Calculated properties

Crystal	Symmetry	Case	Method	net magnetic moment μ [μB/atom]
hexagonal Co1 Mo1 Ru2	P-6m2, no. 187	-	LDA	0.3
monoclinic Co5 Fe7 Ni2	P2/m, no. 10	uniaxially strained by -1% along [001]	PBEsol	2.0
orthorhombic F4 Mn1 Ni1	Cmmm, no. 65	-	r²SCAN	0.5
monoclinic Co2 Pd1 Pt1	C2/m, no. 12	-	PBEsol	1.1